Calculated properties

Calculations on a Be–P defect pair (Be_Si–P_C) in 4H-SiC (4H polytype, charge 0, spin 1/2, on the hexagonal site of Si and the quasi-cubic site of C, about C1 symmetry, nucleus: C with 4 Si at 1.88 to 1.90 Å, 3.27 Å from the atom with the most spin) with DD-PBE0 on HSE06 geometries yield a carbon-13 contact hyperfine coupling of 5.12 MHz, an axial component b of the carbon-13 hyperfine tensor (A∥ = a + 2b) of 3.91 MHz and a spin-up minus spin-down electron count in the atom's Voronoi cell of 0.035 electrons.